Computed values

Task: estimate the LAK on r²SCAN geometries result for an O atom (bonded to 2 In and 2 Ga at 2.00 to 2.22 Å) in amorphous In-Ga-O with In:Ga = 1:2 (defect-free, melt-quenched sample 4) (remark: such values missed their lab check; a learned potential made the glass).
Answer: ¹⁷O NMR quadrupolar coupling parameter C_Q 1.58 MHz

Q: What does binary-encounter-Bethe (BEB) theory on G0W0 levels//ωB97X-D3(BJ) give for gaseous SiMe3(hfac) (name: (hexafluoroacetylacetonato)trimethylsilane) (remark: not checked against measurements)?
A: The 12 eV total electron ionisation (EI) cross-section is 0.359 Å², the 15 eV total electron ionisation (EI) cross-section is 1.82 Å², the 20 eV total electron ionisation (EI) cross-section is 6.96 Å², the 30 eV total electron ionisation (EI) cross-section is 16.5 Å², the 50 eV total electron ionisation (EI) cross-section is 25.9 Å² and the 70 eV total electron ionisation (EI) cross-section is 29.1 Å².

Task: estimate the r2SCAN meta-GGA result for a Ga atom (bonded to 4 O; 3.76 Å from the defect) at interstitial H (charge -1; as H on metal; nearest metals Ga at 1.7 Å, Ga at 1.8 Å, Zn at 2.7 Å, Zn at 3.0 Å and Ga at 3.1 Å) in amorphous Ga-Zn-O with Ga:Zn = 2:1 (remark: not checked against measurements; a learned potential made the glass; usually not the lowest form at this charge; without the cell's charged background, about 0.2 eV higher per unit of positive charge; with the core hole its sign may differ).
Answer: initial-state Ga 1s binding energy relative to the average for gallium in the defect-free film 0.12 eV and Ga 1s binding energy shift without final-state effects, relative to the same atom in the absence of the defect -0.19 eV

Task: estimate the r²SCAN ΔSCF result for an N atom (bonded to 1 N at 1.40 Å and 3 Ti at 2.01 to 2.07 Å; 2.6 Å from the defect's centre; in the electrode's outer plane) at interstitial O (0.3 Å into the electrode from the electrode's outer plane) in a stack of TiN(001)/monoclinic HfO2(010)/TiN(001) capacitor with excess oxygen (7.5 atoms/nm²) (remark: atoms' shifts narrowly missed their lab check; one small model of the interface; includes a wider rearrangement of the stack; atoms move off their sites).
Answer: Fermi-level-referenced N 1s binding energy (calibrated with one measured line) 397.55 eV and N 1s XPS chemical shift from the mean line of the electrode interior in the defect-free stack 0.49 eV

Q: What does RPBE//r²SCAN+rVV10 give for the removal of one surface atom as Rh(g) on initially bare Rh(100), after adsorbing 7.0 H per nm² (1.15 nm² cell) (remark: not checked against measurements; an upper bound)?
A: The E_rem, lowest value among the sites found, any ligands sourced from the surface is 5.56 eV.

Q: What does RPBE at r²SCAN's lattice give for B on Ge's site next to a vacancy of Si in zinc-blende SiGe (F-43m) (an ordered alloy, charge 0, C3v symmetry) (remark: may depend on the cell's size and k-points)?
A: The average distance between the defect B atom and 3 neighboring Si atoms is 2.021 Å.

Task: estimate the ωB97X-D3(BJ) result for the product complex of the gas-phase protolysis Mo((CH3)3CN)2(N(CH3)2)2 + CH3OH → Mo((CH3)3CN)2(N(CH3)2)(CH3O) + HN(CH3)2 (singlet).
Answer: Mo-N bond length (bond that breaks during the reaction) 2.48 Å, Mayer bond order of the Mo–N bond broken in the reaction 0.33, H-O bond length (bond that breaks during the reaction) 3.54 Å, Mayer bond order of the H–O bond broken in the reaction 0.00, Mo–O separation for the bond created by the reaction 1.95 Å and bond order (Mayer) of the Mo–O bond formed on going from reactants to products 0.78

Task: estimate the harmonic transition-state theory on rev-vdW-DF2 result for the reaction CoCp(CO)2* → Co(cyclo[CCHCHCHCH])(CO)2* + H* on Si-terminated CoSi2(111) precovered with 6.1 Co per nm² (surface cell area 1.49 nm²) (remark: this method missed its lab check on clean surfaces' barriers; an adsorbed state may be short-lived; it may split as it lands; may be too fast, as any rise to the separated fragments isn't counted).
Answer: decadic logarithm of the forward rate coefficient in s⁻¹ at 200 °C 6.0, decadic logarithm of the forward rate coefficient in s⁻¹ at 300 °C 7.2 and decadic logarithm of the forward rate coefficient in s⁻¹ at 400 °C 8.0

Q: What does LAK on r²SCAN geometries give for ZnO:P (P63mc, [P] = 1.2×10²¹ cm⁻³, 2.78% of Zn sites) (neutral dopant array, unrelaxed cell (undoped r2SCAN lattice), site symmetry m, SOC off) (remark: the same calculation in HSE06 missed its lab check; another form is close in energy, and other methods may prefer it)?
A: The calculated doping-induced band gap change between the host-like band edges is 0.247 eV.

Task: estimate the ωB97M(2) with measured sublimation enthalpies and rev-vdW-DF2's formation energy of the solid result for the reaction 3 Ni(tmeda)Cl2(g) + 1/2 [AlCl3]2(g) + 9/2 H2(g) → Ni3Al(s) + 3 tmeda(g) + 9 HCl(g) (tmeda: tetramethylethylenediamine) (remark: the same calculation in ωB97M-V missed its lab check).
Answer: ΔHr at 298 K 6.38 eV

Task: estimate the RPBE + harmonic transition-state theory on rescaled rev-vdW-DF2 geometries and vibrations result for diffusion of O toward the bulk at the Co/Si-terminated CoSi(100) surface (5.1 O/nm² (4/cell), weakest-bound adatom, surface → subsurface (≤ 2.15 Å deep), most stable site of each, rest on the surface) (remark: not checked against measurements; rough, as the saddle is mainly a motion of other atoms; the saddle leads to a state with another adatom moved).
Answer: base-10 logarithm of the rate constant in s⁻¹ at 200 °C -7.2, base-10 logarithm of the rate constant in s⁻¹ at 300 °C -3.7 and base-10 logarithm of the rate constant in s⁻¹ at 400 °C -1.3

Task: estimate the optB88-vdW//rev-vdW-DF2 result for the reaction Al(hfac)* → Al* + hfac* on Al/Cu-terminated θ-CuAl2(101) (hfac: hexafluoroacetylacetonate) (remark: the same calculation in rev-vdW-DF2 missed its lab check; a much lower path may exist).
Answer: activation energy from the adsorbed reactant 1.31 eV

Q: What does RPBE ΔSCF on r²SCAN+rVV10 geometries give for a C atom (bonded to 3 H and N; one of 4 alike) of intact adsorbed SiH2(NMe2)2 on clean Cu(111) surface (adsorbed at a surface density of 1.14 × 10¹⁴ per cm²) (remark: not checked against measurements; the hole is probably overscreened in this small cell)?
A: The core-level C 1s binding-energy shift (relative to C bonded to 3 H and N in gaseous SiH2(NMe2)2, after adding the adsorbate-free surface's work function) is -0.60 eV.

Q: What does r2SCAN meta-GGA give for a Be dopant on a N site in molybdenum mononitride (Pnma) (chemical potentials bounded by the elemental phases or spontaneous vacancy formation, competing compounds not considered) (remark: not checked against measurements; the perfect host can distort, which makes this less sure)?
A: The dissolution energy of Be from bulk Be (Mo-rich) is 2.25 eV and the dissolution energy of Be from bulk Be (N-rich) is 3.28 eV.

Task: estimate the r²SCAN on HSE06 geometries result for a Be dopant on a B site next to a Be dopant on a B site in hexagonal boron nitride (at the measured lattice, charge +1, spin 3/2, about C1 symmetry, nucleus: B with 3 N at 1.42 to 1.45 Å, 3.12 Å from the atom with the most spin).
Answer: ¹¹B nuclear quadrupole coupling eQV_zz/h 3.78 MHz and net unpaired spin inside the atomic Voronoi polyhedron -0.018 electrons

Q: What does PBEsol on HSE06 geometries give for a P dopant on a Si site next to H at an interstitial site in hafnon (hafnium(IV) silicate) (charge -1, spin 1/2, about C1 symmetry, nucleus: O with 1 Si at 1.63 Å and 2 Hf at 2.12 to 2.27 Å, 3.17 Å from the atom with the most spin) (remark: this charge is never the stable one; the sign means little, as η is near 1)?
A: The ¹⁷O quadrupole coupling constant is -2.45 MHz.